Crystal, Symmetry, System, Method, Result, measured
MgZnO2, Cm, "In_Mg defect (site 2 of 3), substitution level 1/6", GGA-PBEsol, ΔE_sub 3.54 eV, -
2H-SnS2, P-3m1, "nanosheet, N = 2 layers", PBE0@PBE, calculated minimum vertical band gap 3.244 eV, "bulk SnS2 (CdI2 type, P-3m1): smallest direct gap = 2.88 eV (single crystal, forbidden direct transitions, optical absorption)"